Computed values

Q: What does PBEsol+DMFT give for the CrTa2 (001) surface (space group I4/mmm) (14.5 Å film)?
A: The long-time d-shell moment in the paramagnet (maximum over sites) is 0.251 Bohr magnetons, the largest instantaneous d-shell magnetic moment is 1.843 Bohr magnetons and the quasi-particle mass in units of the bare band mass is 1.107.

Task: estimate the PBEsol result for the Ge_Au defect in A15 AuTa3 (space group Pm-3n) (1 in 8).
Answer: DOS within ~0.4 eV of EF 1.035 states/eV per atom

Q: What does PBEsol give for Ba2PbSrO4 (space group Cmmm)?
A: The calculated Eg is 2.4 eV.

Q: What does r2SCAN give for Fe substituting for Pt in PtNiAl2 (space group I-4m2) (1 in 9)?
A: The substitutional energy is 1.9 eV.

Task: estimate the LDA result for the (001) surface of LaGa3 (space group C2/m) (13.9 Å film).
Answer: DOS within ~0.2 eV of EF 0.370 states/eV per atom

Task: estimate the HSE06 result for the Sn_Ge defect in Al4Pt3Sr2Ge (space group P-4m2) (1 in 4).
Answer: substitutional energy 0.2 eV

Task: estimate the r2SCAN result for the Hg2Cd3S4Te (010) surface (space group Imm2) (8.5 Å film).
Answer: surface energy γ 0.3 J m-2

Task: estimate the HSE06 result for the (11-20) surface of HfZrC (space group P3m1) (4.9 Å film) (remark: doubtful: it includes the strain energy of another functional's geometry).
Answer: surface energy γ 2.5 J m-2

Task: estimate the PET-OMAD-S (machine-learned potential) result for the neutral Vac_Mg defect in Bi2Mg6N (space group Fm-3m) (36-atom cell, from the pure elements).
Answer: energy of formation 0.2 eV

Task: estimate the r2SCAN result for the Sn_Sb defect in AlIn3P3Sb (space group Cm) (1 in 4).
Answer: calculated gap between the highest occupied and lowest unoccupied levels 0.000 eV

Q: What does r2SCAN+D3(BJ)-ATM+SOC give for the AlAgPdHf (110) surface (space group F-43m) (6.8 Å film) (remark: doubtful)?
A: The DOS within ~0.2 eV of EF is 0.677 states/eV per atom.

Q: What does PBEsol give for the (001) surface of CrPd5Au6 (space group Immm) (11.9 Å film) (remark: not the ground state)?
A: The magnetization M is 0.3 μ_B/atom.

Task: estimate the r2SCAN result for CdSbO3 (space group R3).
Answer: calculated largest eigenvalue gap in the neighborhood of the Fermi level 1.567 eV and calculated gap between the highest occupied and lowest unoccupied levels 1.567 eV

Q: What does HISS give for Pd substituting for Pt in 1T-PtS2 (space group P-3m1) (1 in 9)?
A: The calculated largest eigenvalue gap in the neighborhood of the Fermi level is 1.222 eV and the calculated gap between the highest occupied and lowest unoccupied levels is 1.222 eV.
As measured, undoped PtS2 (P-3m1) has a band gap of 0.95 eV (layer-type structure).

Task: estimate the HSE06 result for the (10-10) surface of Mg3Y3RhPd2 (space group P-62m) (19.0 Å film).
Answer: DOS within ~0.2 eV of EF 0.579 states/eV per atom

Q: What does r2SCAN give for Al2ZnSc2 (space group P4/mbm)?
A: The ΔEf is -0.4 eV per atom.